Task: estimate the r²SCAN result for Ca2Pd6Ga (C2/m).
Answer: volume 18.0 Å³/atom